| Compound | Space group | Case | Functional | Result |
|---|---|---|---|---|
| GeN3P | Amm2 | - | MACE-MPA-0 (machine-learned potential) | softest optical mode frequency at q = 0 (negative if unstable) 112.0 cm⁻¹ |
| B2 nickel monoaluminide | - | +1% biaxial strain in the (001) plane | DFT (r2SCAN) | average DOS within approximately ±0.2 eV of the Fermi level 0.405 states/eV per atom; mean carrier speed at the Fermi energy 7.499 10⁵ m/s; E(ε) − E(0) 0.850 meV atom⁻¹; mean in-plane stress σ_∥ (positive = tensile) 1.479 GPa |
| Cu2GaMnTe4 | I-4 | -0.8% biaxial strain in the (001) plane | DFT (PBEsol) | net magnetic moment μ 0.50 μ_B/atom |
| Pb9Si3Sn4 | P3m1 | - | MACE-MPA-0 (machine-learned potential) | ΔE_f 0.31 eV atom⁻¹ |